Computed values

Compound & Space group & Case & Theory & Specific surface energy [J m-2] \\
\hline
Ba2O(SO4) & C2/m & (20-1) surface & r²SCAN & 0.34 \\